| Crystal | System | Theory | Remark | Result |
|---|---|---|---|---|
| amorphous SiO2 with 4.1 F per nm² | etch step (*O)2SiF2 + CF3(g) → (*O)SiF2• + *OCF3 (CF3• breaking the Si-O back bond, from the O side; once the site has reacted with 1 HF), at a site where one Si atom starts bonded to F at 1.56, F at 1.57, O at 1.60, O at 1.60 Å, 1.45 nm² cell | RPBE//r2SCAN+rVV10 | r2SCAN+rVV10 missed its lab check on barriers; one patch of a glass that a learned potential made; one site of one small amorphous model; semilocal DFT tends to lower or remove radicals' barriers; the surface is metastable, as it has a lower form | intrinsic activation energy (relative to the adsorbed reactant) 3.68 eV; reverse reaction barrier 2.32 eV; largest cumulative energy rise between any state and a later one on the reaction pathway 3.94 eV |
| hydroxylated monoclinic ZrO2 (-111) surface with terminal OH, bridging OH and H2O at 2.3, 2.3 and 2.3 nm⁻² | etch step *Zr + *OH + HF(g) + NH3(g) → *Zr-F + H2O(g) + NH3(g) (HF turning OH into H2O, with NH3 as the proton's relay), computational cell spanning 1.33 nm² in the surface plane | RPBE//r2SCAN+rVV10 | not checked against measurements; a higher saddle may lie on the way; the saddle covers only a later part of the step | activation energy relative to the start of the reaction path 0.02 eV; transition-state energy relative to the separated reactants -1.08 eV |
| clean Ta(110) | reaction TiCl3* → TiCl2* + Cl* (further dissociation; following TiCl4 → TiCl3* + Cl*; the grafted Ti is bonded to four Ta of the surface), cell cross-section 1.23 nm² parallel to the surface | r2SCAN+rVV10 | not checked against measurements | activation energy from the start of the reaction path 0.00 eV; Ea,rev 0.07 eV; max(Ej − Ei) over all states i and later states j of the reaction path 0.00 eV |
| pristine GaN(11-20) | reaction B(C2H5)3(g) → B(C2H5)2* + C2H5* (dissociative adsorption; B(C2H5)2 goes to the N atom and C2H5 to the Ga atom) at two bonded surface atoms (bare Ga and bare N), calculated in a cell of 1.14 square nanometers | r2SCAN+rVV10 | this method missed its lab check on barriers | Ea (from the adsorbed state) 0.45 eV; transition-state energy relative to the separated reactants -1.39 eV; Ea,rev 1.09 eV; overall barrier Eb (biggest climb from any state to a downstream state in the energy diagram) 0.45 eV |
| bare (10-10) surface of wurtzite ZnO | etch step Cl2(g) → Cl (on 1 O and 1 Zn) + Cl (on 2 Zn), with the surface's Zn-O formed, and Zn-O parted (Cl2 breaking its Cl-Cl bond), computational cell spanning 1.34 nm² in the surface plane | rev-vdW-DF2//r2SCAN+rVV10 | not checked against measurements; a lower path may exist | energy barrier from the adsorbed reactants to the transition state 0.25 eV; transition-state energy relative to the separated reactants -0.54 eV; Ea,rev 0.58 eV |
| 3C-SiC(001) (2×1), H-covered apart from the site | reaction NH3(g) → NH2* + H* (dissociative adsorption) at the two atoms of one dimer (bare Si and bare Si), cell cross-section 1.52 nm² parallel to the surface | r2SCAN+rVV10 | this method missed its lab check on barriers | activation barrier from the adsorbed state 0.80 eV; transition-state energy relative to the separated reactants -0.98 eV; Ea,rev 2.52 eV |
| Si(111) surface with each topmost Si atom bonded to one H atom | etch step I2(g) → I (on a further Si) + I (on a further Si), with the surface's Si-Si parted, and Si-H formed (the first reaction of I2 near the Si-Si back bond of (*Si)3SiI), computational cell spanning 1.15 nm² in the surface plane | rev-vdW-DF2//r2SCAN+rVV10 | r2SCAN+rVV10 missed its lab check on barriers; another bond may react more easily | energy barrier from the adsorbed reactants to the transition state 0.97 eV; transition-state energy relative to the separated reactants 0.55 eV; Ea,rev 0.31 eV; overall forward barrier (maximum energy rise between any two states in reaction order) 0.97 eV |
| amorphous Si3N4 substrate covered with NH2 at 4.3 per nm² and NH at 4.3 per nm² | etch step (*N)2(*NH)SiF + HF(g) → (*N)(*NH)SiF2 + *NH (HF breaking the Si-N back bond (to *N)), central Si with r(Si–F) = 1.61 Å and r(Si–N) = 1.70, 1.78, 1.82 Å before reaction, scissile bond 1.78 Å, A_cell = 1.16 nm² | RPBE//r2SCAN+rVV10 | r2SCAN+rVV10 missed its lab check on barriers; a higher saddle may lie on the way; a proton is already shared or passed in the adsorbed state; its edge-sharing tetrahedra may be unusually reactive; one patch of a glass that a learned potential made; one site of one small amorphous model; the surface is metastable, as it has a lower form | energy barrier from the adsorbed reactants to the transition state 1.49 eV |
| zinc-blende ZnS(110) with 2/3 ML molecular H2S and 1/3 ML dissociated H2S (SH + H), ML counted per top Zn | reaction S-H* + InMe3 → S-InMe2* + CH4 (first ligand exchange), cell cross-section 1.22 nm² parallel to the surface | rev-vdW-DF2//r2SCAN+rVV10 | r2SCAN+rVV10 missed its lab check on barriers | activation barrier from the adsorbed state 0.24 eV; transition-state energy relative to the separated reactants -0.49 eV; backward barrier from the adsorbed products 2.14 eV; Ea,overall incl. desorption (largest energy increase from any state to a later one) 0.24 eV |
| otherwise H-covered Ge(001)-2×1 | reaction SiH3CH3(g) → SiH3* + CH3* (dissociative adsorption; SiH3 goes to the Sn atom and CH3 to the Ge atom) at neighbouring atoms of two dimers in one row (bare Ge and bare Sn), 2.56 nm² cell | RPBE//r2SCAN+rVV10 | r2SCAN+rVV10 missed its lab check on barriers | activation barrier from the adsorbed state 1.47 eV; transition-state energy relative to the separated reactants 1.63 eV; Ea,rev 2.31 eV; max(Ej − Ei) over all states i and later states j of the reaction path 1.63 eV |
| germanium (100)-(2×1) surface whose dimers each carry one OH and one H, with OH always on the same side of the row | etch step (*Ge)2(*GeH)Ge(OH) + HF(g) + H2O(g) → (*Ge)2GeF(OH) + *GeH2 + H2O(g) (HF breaking the Ge-Ge dimer bond, with H2O as the proton's relay), the Ge atom with initial neighbours O 1.80 Å, Ge 2.44 Å, Ge 2.45 Å, Ge 2.51 Å, cleaving its 2.51 Å bond, 1.28 nm² slab cell | HSE06-D3(BJ)//r2SCAN+rVV10 | r2SCAN+rVV10 missed its lab check on barriers; a higher saddle may lie on the way | energy barrier from the adsorbed reactants to the transition state 2.19 eV; transition-state energy relative to the separated reactants 0.72 eV; backward barrier from the surface-bound products 1.68 eV |
| AlN(10-10) terminated by Al–NH2 and N–H groups (one per surface Al and N, respectively) | reaction N-H* + Si2Cl6 → N-Si(SiCl3)Cl2* + HCl (first ligand exchange; SiCl3 = trichlorosilyl), calculated in a cell of 0.93 square nanometers | HSE06-D3(BJ)//r2SCAN+rVV10 | r2SCAN+rVV10 missed its lab check on barriers; the saddle may be that of another motion | Ea (from the adsorbed state) 0.40 eV; transition-state energy relative to the separated reactants -1.30 eV; backward activation energy from the adsorbed product complex 0.90 eV; overall ΔE‡ including the desorption step (greatest rise from any state to any that follows it) 1.61 eV |
| monoclinic HfO2(-111), bare | reaction SiMe3(NHSiMe3) → SiMe3* + NHSiMe3* (dissociative adsorption), calculated in a cell of 1.31 square nanometers | HSE06-D3(BJ)//r2SCAN+rVV10 | r2SCAN+rVV10 missed its lab check on barriers | Ea (from the adsorbed state) 0.41 eV; transition-state energy relative to the separated reactants -1.32 eV; Ea,rev 1.21 eV; overall barrier Eb (biggest climb from any state to a downstream state in the energy diagram) 0.41 eV |
| fluorinated bixbyite In2O3(111) (F: 10.1 nm⁻²) | etch step *InF4 + HCl(g) → *InF4-Cl + H (on 1 F) (HCl splitting its H-Cl bond), computational cell spanning 1.78 nm² in the surface plane | r2SCAN+rVV10 | not checked against measurements; a barrierless path may exist; the surface has many forms, and lower ones may exist | energy barrier from the adsorbed reactants to the transition state 0.04 eV; transition-state energy relative to the separated reactants -0.41 eV |
| otherwise clean InP(111)A (2×2) | reaction C2H5* → H* + C2H4(g) (β-hydride elimination; the group's β H atom goes to a surface P atom that is bonded to its site) at two bonded surface atoms (In-C2H5 and bare P), cell cross-section 1.80 nm² parallel to the surface | HSE06-D3(BJ)//r2SCAN+rVV10 | not checked against measurements | forward activation energy 1.11 eV; backward barrier from the adsorbed products 0.51 eV |
| θ-TaN(0001), with a full layer of NH in the places of the next N | reaction N-Ta(NtBu)(NEt2)2* + NH2 → N-Ta(NtBu)(NEt2)(NEtCHMe)* + NH3 (hydrogen abstraction by a radical; following N-H* + Ta(NtBu)(NEt2)3 → N-Ta(NtBu)(NEt2)2* + HNEt2; the grafted Ta is bonded to one N of the surface), 0.89 nm² cell | RPBE//r2SCAN+rVV10 | not checked against measurements; its electronic state is in doubt | activation barrier from the adsorbed state 0.14 eV; backward barrier from the adsorbed products 1.10 eV |
| adsorbate-free AlAs(001)-c(4×4)β | reaction GaCl3(g) → GaCl2* + Cl* (dissociative adsorption) at the two atoms of one dimer (bare As and bare As), centre dimer within its dimer block, A = 1.28 nm² | RPBE//r2SCAN+rVV10 | r2SCAN+rVV10 missed its lab check on barriers | Ea (from the adsorbed state) 1.62 eV; transition-state energy relative to the separated reactants 1.56 eV; Ea,rev 1.17 eV |
| (100)-oriented LiF surface | ligand transfer F* + CH3COCl → Cl* + CH3COF, which hands Cl to a top Li atom (originally bonded to 5 F), simulation cell with a 1.18 nm² cross-section parallel to the surface | ωB97M-V//r2SCAN+rVV10 | r2SCAN+rVV10 missed its lab check on barriers; a lower path may exist; the saddle may be that of another motion | intrinsic activation energy (relative to the adsorbed reactant) 1.27 eV; transition-state energy relative to the separated reactants 0.88 eV; backward barrier from the adsorbed product state 1.33 eV; Ea,overall (largest rise from any state to a later one, incl. desorption) 1.27 eV |
| Ir(111) precovered with a quarter monolayer of fcc-hollow O in a (2×2) arrangement | reaction Ru(EtCp)2 → Ru(EtCp)* + EtCp* (dissociative adsorption), cell cross-section 1.02 nm² parallel to the surface | RPBE//r2SCAN+rVV10 | r2SCAN+rVV10 missed its lab check on barriers; a higher saddle may lie on the way; a lower path may exist; the saddle covers only part of the step | energy barrier from a local minimum to a saddle point, largest along the path 1.33 eV; transition-state energy relative to the separated reactants 1.81 eV; reverse barrier (largest rise from a minimum to a saddle) 0.33 eV; max(Ej − Ei) over all states i and later states j of the reaction path 1.81 eV |
| (100)-oriented HfF4 surface | ligand transfer F* + Zn(C2H5)2 → C2H5* + ZnF(C2H5), which hands C2H5 to a top Hf atom (originally bonded to 6 F), simulation cell with a 1.52 nm² cross-section parallel to the surface | RPBE//r2SCAN+rVV10 | r2SCAN+rVV10 missed its lab check on barriers; a higher saddle may lie on the way; the barrier may be largely the molecule's release from another site | intrinsic activation energy (relative to the adsorbed reactant) 0.46 eV; transition-state energy relative to the separated reactants 0.91 eV; backward barrier from the adsorbed product state 0.37 eV; Ea,overall (largest rise from any state to a later one, incl. desorption) 1.37 eV |
| amorphous Zn2SiO4 network | reaction Si-O + H2 → Si-H + H-O of one molecule with one Si-O bond, at the bond with the most stable TS found | PBE0-D3(BJ) on r2SCAN+rVV10 geometries | barely checked against measurements; a learned potential made the glass; probably about 0.2 eV too low, to judge by coupled cluster on molecules; the search is unsure in glasses with a metal; reducing the cations instead may be far more favourable; a higher saddle may lie on the way; includes the molecule's move from another atom, where it may react more easily | ΔE‡ relative to the molecule's lowest minimum beside the bond 1.23 eV |
| clean GaAs(110) | reaction NH3 → NH2* + H* (dissociative adsorption), cell cross-section 1.35 nm² parallel to the surface | HSE06-D3(BJ)//r2SCAN+rVV10 | r2SCAN+rVV10 missed its lab check on barriers | activation barrier from the adsorbed state 2.19 eV; transition-state energy relative to the separated reactants 0.84 eV; Ea,rev 0.57 eV |
| clean TiN(100) | reaction Ta(NtBu)(NEt2)3 → Ta(NtBu)(NEt2)2* + NEt2* (dissociative adsorption), cell cross-section 1.16 nm² parallel to the surface | r2SCAN+rVV10 | this method missed its lab check on barriers; crowded by its periodic images | activation barrier from the adsorbed state 1.60 eV; transition-state energy relative to the separated reactants -1.33 eV; Ea,rev 0.94 eV; max(Ej − Ei) over all states i and later states j of the reaction path 1.60 eV |
| otherwise adsorbate-free InSb(110) surface | reaction AsH3(g) + CH3* → AsH2* + CH4(g) (exchange with a surface group; the molecule's H atom bonds to the surface group's C atom, and the rest of the molecule stays on the surface) at a surface In atom, co-adsorbed H on an adjacent Sb, slab supercell with 1.80 nm² surface area per side | ωB97M-V//r2SCAN+rVV10 | not checked against measurements | activation barrier from the adsorbed state 1.25 eV; transition-state energy relative to the separated reactants 0.62 eV; backward barrier from the adsorbed products 1.73 eV |
| amorphous InGaZnO4 with 6.9 × 10¹⁴ OH groups/cm² | reaction O-SiH(NMe2)2* + H2O → O-SiH(NMe2)(OH)* + HNMe2 (co-reactant's ligand exchange; following O-H* + SiH(NMe2)3 → O-SiH(NMe2)2* + HNMe2; the grafted Si is bonded to one O of the surface), calculated in a cell of 1.16 square nanometers | rev-vdW-DF2//r2SCAN+rVV10 | r2SCAN+rVV10 missed its lab check on barriers; a higher saddle may lie on the way; one patch of a glass that a learned potential made | Ea (from the adsorbed state) 0.71 eV; transition-state energy relative to the separated reactants -0.01 eV; backward activation energy from the adsorbed product complex 1.42 eV; overall ΔE‡ including the desorption step (greatest rise from any state to any that follows it) 1.01 eV |
| fluorinated α-Al2O3(0001) with 10.2 F/nm² | ligand transfer F* + Si(CH3)3(NMe2) → NMe2* + SiF(CH3)3, which hands NMe2 to a top Al atom (originally bonded to 2 O and 2 F), simulation cell with a 1.37 nm² cross-section parallel to the surface | HSE06-D3(BJ)//r2SCAN+rVV10 | r2SCAN+rVV10 missed its lab check on barriers; the starting site has a lower form | intrinsic activation energy (relative to the adsorbed reactant) 1.22 eV; transition-state energy relative to the separated reactants -0.36 eV; backward barrier from the adsorbed product state 0.25 eV; Ea,overall (largest rise from any state to a later one, incl. desorption) 1.23 eV |
| fivefold site of ScF3(100) | ligand transfer F* + SiHCl(CH3)2 → Cl* + SiHF(CH3)2, which hands Cl to a top Sc atom (originally bonded to 5 F), simulation cell with a 1.62 nm² cross-section parallel to the surface | HSE06-D3(BJ)//r2SCAN+rVV10 | r2SCAN+rVV10 missed its lab check on barriers; a lower path may exist | intrinsic activation energy (relative to the adsorbed reactant) 0.72 eV; transition-state energy relative to the separated reactants -0.30 eV; backward barrier from the adsorbed product state 0.73 eV |
| clean GaP(110) | reaction H2O(g) → OH* + H* (dissociative adsorption; OH goes to the Ga atom and H to the P atom) at two bonded surface atoms (bare Ga and bare P), 1.25 nm² cell | rev-vdW-DF2//r2SCAN+rVV10 | r2SCAN+rVV10 missed its lab check on barriers | Ea (from the adsorbed state) 1.46 eV; transition-state energy relative to the separated reactants 0.51 eV; Ea,rev 1.19 eV |
| amorphous Si:H at 10 at.% H concentration (cell composition H12Si108) | reaction Si-H + CH3OH → Si-OCH3 + H2 of one molecule with one Si-H bond, one selected 1.5 Å bond with a low TS, the attacked Si bonded to H at 1.50 Å and to Si at 2.35, 2.45 and 2.49 Å, the leaving H bonded to 1 Si | PBE0-D3(BJ) on r2SCAN+rVV10 geometries | barely checked against measurements; a learned potential made the glass; other bonds change too; probably about 0.2 eV too low, to judge by coupled cluster on molecules | ΔE‡ relative to the molecule's lowest minimum beside the bond 1.71 eV |
| clean Ag(111) | reaction CoCp(CO)2 → Co(C5H5)(CO)* + CO* (dissociative adsorption), cell cross-section 1.15 nm² parallel to the surface | rev-vdW-DF2//r2SCAN+rVV10 | r2SCAN+rVV10 missed its lab check on barriers | activation barrier from the adsorbed state 0.84 eV; transition-state energy relative to the separated reactants 0.32 eV; Ea,rev 0.19 eV; max(Ej − Ei) over all states i and later states j of the reaction path 0.84 eV |
| clean Ni(111) | reaction N2H4 → NHNH2* + H* (dissociative adsorption), cell cross-section 0.83 nm² parallel to the surface | RPBE//r2SCAN+rVV10 | r2SCAN+rVV10 missed its lab check on barriers | activation barrier from the adsorbed state 1.12 eV; transition-state energy relative to the separated reactants 0.76 eV; Ea,rev 1.39 eV |
| AlF3/α-AlF3(01-12) with one AlF3 unit added | ligand transfer F* + Si(CH3)3(NMe2) → NMe2* + SiF(CH3)3, which hands NMe2 to the added Al atom (originally bonded to 5 F), simulation cell with a 1.92 nm² cross-section parallel to the surface | HSE06-D3(BJ)//r2SCAN+rVV10 | r2SCAN+rVV10 missed its lab check on barriers | intrinsic activation energy (relative to the adsorbed reactant) 1.45 eV; transition-state energy relative to the separated reactants 0.04 eV; reverse barrier (from the adsorbed state) 0.94 eV |